First-principles data

compound & space group & case & functional & remark & isotropic part of the zinc-67 hyperfine coupling [MHz] & axial hyperfine parameter b(⁶⁷Zn) (where A∥ = a + 2b) [MHz] \\
\hline
InGaZnO₄ & P2/m & (Zn_Ga–Zn_Ga) defect complex, Ga and Zn ordered in rows, charge +1, spin 3/2, about Cs symmetry, nucleus: Zn with 4 O at 1.95 to 2.00 Å, part of the defect, 2.52 Å from the atom with the most spin & r²SCAN on HSE06 geometries & the isotropic part lacks core polarization & -9.39 & 1.45 \\
wurtzite ZnO & P63mc & Ag on Zn's site, charge +1, spin 1, about Cs symmetry, nucleus: Zn with 4 O at 1.95 to 2.02 Å, 3.42 Å from the atom with the most spin, mean of 3 alike & r²SCAN on HSE06 geometries & the isotropic part lacks core polarization & -5.18 & -0.61 \\